gaseous Y(Me-amd)3, Me-amd: N,N'-dimethylacetamidinato by PBE0-D3(BJ) -> shortest Y-N bond in the coordination sphere of the central atom 2.348 Å, maximum Y-N distance between the central atom and its ligands 2.352 Å, intrinsic atomic orbital charge on the central Y 1.34 e, Bader charge of the central Y atom 2.23 e
gaseous [Y(NHtBu)3]2 by PBE0-D3(BJ) -> shortest Y-N bond in the coordination sphere of the central atom 2.164 Å, maximum Y-N distance between the central atom and its ligands 2.373 Å, intrinsic atomic orbital charge on the central Y 1.24 e, Bader charge of the central Y atom 2.12 e, spacing between the two central atoms 3.535 Å
gaseous Y(iPr-fmd)2, name: bis(N,N'-diisopropylformamidinato)yttrium by ωB97X-D3(BJ) -> shortest centre–ligand Y–N bond distance 2.318 Å, longest center-to-ligand Y–N distance 2.341 Å, min ∠N-Y-N 59 degrees, max. bond angle N-Y-N 148 degrees